DFT results

According to r²SCAN, HfLaNO2 (space group Pmma, No. 51) (under an applied pressure of 9 GPa) has a longest distance from O to its first shell of neighbours of 2.108 Å and a change in volume of -4.283 %.